Simulation summary

Sn5O(PO4)6 in R-3 by DFT-HSE06 => calculated energy gap 4.71 eV
Hf6GeSb2 in P-62m by DFT-r2SCAN => calculated energy gap 0.00 eV
Y3Ni7Si2 in R-3m by DFT-r2SCAN => calculated energy gap 0.00 eV
TiCoPdAl in F-43m by DFT-HSE06 => calculated energy gap 0.00 eV
MgTi2C in R-3m by DFT-r2SCAN => calculated energy gap 0.00 eV
In4GaBi3 in C2/m by r²SCAN+rVV10 => calculated energy gap 0.00 eV
BeIn2Br4 in P21/m by DFT-HSE06 => calculated energy gap 3.21 eV
C14H20N4S in P2_1 by DFT-HSE06 => calculated energy gap 2.84 eV